| Formula | Space group | Theory | Mean nearest-neighbour (NN) distance of carbon for a coordination number of 4 [angstrom] |
|---|---|---|---|
| Si$_{3}$C | Fmm2 | LDA | 1.912 |
| GeCN$_{2}$O | Cc | PBEsol | 1.458 |